Compound, Symmetry, Theory, DOS near E_F (about ±0.4 eV) [states/eV per atom], Voigt–Reuss–Hill shear modulus [GPa], Isotropic Young's modulus in the Voigt–Reuss–Hill (VRH) scheme [GPa], Hill-averaged Poisson ratio, Longitudinal wave velocity of the polycrystalline aggregate [km/s], v_t (polycrystal) [km/s]
Ta2IrNi8, C2/m, GGA-PBEsol, 1.018, 95.44, 253.8, 0.330, 5.379, 2.712